Computed values

Compound; Symmetry; System; Method; Work function φ [eV]
Au₂In₆Sn(101̄0) slab; P3̄m1, #164; 16.1 Å thick; r2SCAN meta-GGA; 4.16
Ag₃CaGa₃(001) slab; P2₁/m, #11; 8.9 Å thick; DFT (PBEsol); 4.18
C₂Hf₃N₂Zr(010) slab; C2/m, #12; 8.1 Å thick; r2SCAN+SOC; 3.08
BaAg2Sn2; I4/mmm; (100) surface, 4.8 Å film; r2SCAN meta-GGA; 3.60
Ag₆Ga₅Zn(010) slab; C2/m, #12; 4.4 Å thick; DFT (PBEsol); 4.53
CoIr₃Ru(001) slab; C2/m, #12; 10.1 Å thick; vdW-DF2; 5.19
GeTiV(101) slab; P4/nmm, #129; 9.5 Å thick; DFT-LDA; 3.19
S₂Sc₆SeTe₃(010) slab; C2/m, #12; 11.6 Å thick; v2-sregTM; 3.24
MnPt₂Zr(100) slab; I4̄m2, #119; 5.9 Å thick; vdW-DF-C09; 4.11
Al₄IrRh(010) slab; C2/m, #12; 7.1 Å thick; r2SCAN+SOC; 4.52
Co₂Fe₃(110) slab; P4/mmm, #123; 7.9 Å thick; r2SCAN meta-GGA; 4.89
AuMgPdZn(110) slab; F4̄3m, #216; 8.8 Å thick; HSE06 hybrid DFT; 4.30
Pt₈V(110) slab; I4/mmm, #139; 5.9 Å thick; HSE06 hybrid DFT; 5.49
La₃P₂S(112̄0) slab; P3̄m1, #164; 8.4 Å thick; WC; 2.51
MnP-type PdSi; Pnma; (110) surface, 4.4 Å film; DFT (PBEsol); 4.83
Ga₂La₅(100) slab; C2/c, #15; 8.0 Å thick; r2SCAN meta-GGA; 2.56